First-principles data

We ran transition-state theory on optB88-vdW//r2SCAN+rVV10 on the reaction Si(nBu)(OH)3 → Si(nBu)(OH)2* + OH* (Si(nBu)(OH)3 = butyltrihydroxysilane) on bare Ru(0001) surface (1.01 nm² slab cell, gas phase at 10 Pa) (remark: r2SCAN+rVV10 missed its lab check on sticking probabilities; the product can fall back, so it assumes a further step that takes 1 s) and found that its log10 of the net turnover frequency in s⁻¹ at 150 °C, neglecting competing reactions is 0.6, its log10 of the net turnover frequency in s⁻¹ at 250 °C, neglecting competing reactions is -1.4, its log10 of the net turnover frequency in s⁻¹ at 350 °C, neglecting competing reactions is -3.8 and its log10 of the net turnover frequency in s⁻¹ at 450 °C, neglecting competing reactions is -5.5.

We ran r2SCAN ΔSCF on r2SCAN+rVV10 geometries on an O atom (bonded to C, and to Zr of the surface; accepting an H bond from O) of intact adsorbed hexafluoroacetylacetone (enol) on monoclinic ZrO₂(-111) hydroxylated to 4.5 bridged OH groups/nm² (adsorbate coverage of 0.75 per nm²) (remark: not checked against measurements; at best metastable, as a reacted form is lower; a bond of the surface opens) and found that its core-level O 1s binding-energy shift (relative to O bonded to C in gaseous Hhfac) is -2.63 eV, its initial-state part of the O 1s shift (relative to O bonded to C in gaseous Hhfac) is -1.46 eV and its final-state (screening) part of the O 1s shift (relative to O bonded to C in gaseous Hhfac) is -1.17 eV.

When the reaction InCl3(g) → InCl2* + Cl* (dissociative adsorption; the two halves go to neighbouring atoms of two dimers in one row) at whichever two nearby dimer atoms give the lowest path (bare Si and bare Si) on clean Si(001)-2×1 (2.36 nm² cell) is calculated with rev-vdW-DF2//r2SCAN+rVV10 (remark: r2SCAN+rVV10 missed its lab check on barriers; a barrierless path may exist; a higher saddle may lie on the way; a lower path may exist; a spin crossing wasn't calculated; a state with two lone dangling bonds may have a lower, spin-polarized form; other bonds change too; the path was followed in a higher electronic state; the saddle covers only a later part of the step; the saddle may be that of another motion), the barrier height with respect to the start of the path is 0.02 eV and the apparent activation energy (TS relative to the separated reactants) is -2.95 eV.

We ran r2SCAN-D4/SMD//B3LYP-D4 with 12 explicit outer waters on the aqueous half-reaction [Mn(NH3)2(H2O)4]³⁺ + e⁻ ⇌ [Mn(NH3)2(H2O)4]²⁺ (remark: the method's mean absolute error on like measurements is 0.30 V) and found that its standard electrode potential vs SHE is 0.84 V.

When interstitial O at the Σ3 (111)[1-10] symmetric tilt grain boundary in CsCl-type NiAl (1.76 solute atoms per nm²) is calculated with PBEsol + Landauer transport (remark: the same calculation in r2SCAN missed its lab check on pure metals' clean boundaries; may not be converged), the impurity-induced excess boundary resistance (resistance × area) is 0.085 fΩ m², the RA is 0.764 fΩ m², the electron reflection coefficient R (mean) is 45.3 % and the Landauer conductance divided by cross-sectional area is 0.5931 ×10¹⁵ S/m².

When a 0°-aligned GaS bilayer with one layer shifting laterally from AbbA BccB to AbbA CaaC registry (anion positions in capital letters, lowest atomic plane first) is calculated with HSE06-D3(BJ) on r2SCAN+rVV10 geometries (remark: not checked against measurements), the change in the electrostatic potential rise from the vacuum below to the vacuum above is 14.0 mV and the switchable 2D polarization (half the absolute change in out-of-plane dipole moment per unit area) is 0.062 pC/m.

We ran DFT-r2SCAN on an O atom (bonded to 1 In and 3 Zn; 2.95 Å from the defect) at an O vacancy holding one H (charge +1; as H on metal; the missing O was bonded to 3 In and 1 Zn; nearest metals Zn at 2.0 Å, In at 2.2 Å, In at 2.2 Å, In at 2.7 Å and Zn at 3.3 Å) in amorphous indium-zinc oxide (1:1 In:Zn) (remark: such values missed their lab check; a learned potential made the glass) and found that its oxygen-17 quadrupolar coupling C_Q is -1.45 MHz and its EFG asymmetry parameter η is 0.45.

When dissociative electron attachment to gas-phase SiF₄ yielding F⁻ and SiF₃ is calculated with r2SCAN-D4//ωB97X-D3(BJ) (remark: not checked against measurements), the thermodynamic energy threshold E_thr at 0 K is 3.56 eV.